With LDA, we obtain for HfZnO3 (space group R-3, #148) a mean electron effective mass of 0.41 electron masses.
With HSE06, we obtain for Hg3PbTe4 (space group P-43m, #215) a mean electron effective mass of 0.20 electron masses.